Computed values

DFT-r2SCAN run on tetragonal Au2Mg in I4/mmm, no. 139 finished: volume = 17.5 Å³/atom
DFT-r2SCAN run on orthorhombic TlIn3SbBi3 in Amm2, no. 38, biaxially strained by +1.5% in the (001) plane finished: volume = 31.2 Å³/atom
PET-OMAD-S (machine-learned potential) run on rhombohedral MgHgS2 in R3m, no. 160 finished: volume = 23.8 Å³/atom
PET-MAD-S 1.6 (machine-learned potential) run on orthorhombic InGaS2 in Pmn21, no. 31 (remark: doubtful: it relaxed to a cell whose proportions differ from the given one's by over 8%) finished: volume = 23.2 Å³/atom
PET-OMAD-S (machine-learned potential) run on PtTiN2 in R-3m, at 15 GPa finished: volume = 9.6 Å³/atom
PET-OMAD-S+D3(BJ) (machine-learned potential) run on RbCdI3 in P63mc finished: volume = 37.1 Å³/atom
revPBE run on SiPb in Fm-3m finished: volume = 26.1 Å³/atom
MACE-MPA-0 (machine-learned potential) run on trigonal Sr3HfTi2O9 in P-3m1, no. 164 finished: volume = 12.9 Å³/atom
PET-OMat-S (machine-learned potential) run on tetragonal SnSi3 in P-4m2, no. 115 finished: volume = 23.8 Å³/atom
DFT-PBEsol run on RuCoPtNi in Pmmm finished: volume = 12.4 Å³/atom
PET-OMat-S (machine-learned potential) run on tetragonal SnPbGe2 in P-4m2, no. 115 finished: volume = 31.8 Å³/atom
PET-MAD-S 1.6+D3(BJ) (machine-learned potential) run on W3MoS8 in P-6m2 finished: volume = 17.9 Å³/atom